DFT results

OH-terminated amorphous HfO2 (6.7 OH nm⁻²), (cyclopentadienyl)trimethoxohafnium adsorbed on a full inhibitor layer of acetic acid (bound by AcOH + OH* → C2H3O2* + H2O; 6.7 per nm²), less one molecule per cell,, 1.19 nm² periodic slab model by rev-vdW-DF2//r2SCAN+rVV10 (remark: not checked against measurements; includes a rearrangement of the surface; one patch of a glass that a learned potential made) → molecular adsorption energy (negative if bound) -0.64 eV
bare TiN(100) slab, reaction Ru(EtCp)(NC4H4) → Ru(EtCp)* + NC4H4* (Ru(EtCp)(NC4H4) = (ethylcyclopentadienyl)(pyrrolyl)ruthenium) at a full inhibitor layer of butanethiol (bound by BuSH → C4H9S* + ½ H2; 5.6 per nm²), 1.78 nm² periodic slab model by r2SCAN+rVV10 (remark: not checked against measurements; from a constrained structure, not a true saddle; the inhibitors move aside, over an unknown barrier; the reference layer relaxed to a lower form) → transition-state energy (relative to the separated reactants) 6.56 eV, shift of the transition-state energy by the inhibitor (inhibited less uninhibited surface, each at its best site) 7.10 eV